Calculated properties

F⁻ formation from gaseous IrF3(OH) by electron-induced ion-pair dissociation, leaving IrF2(OH)⁺ / CCSD(T)//ωB97X-D3(BJ) (remark: not checked against measurements) / 0 K thermochemical limit for the reaction 10.16 eV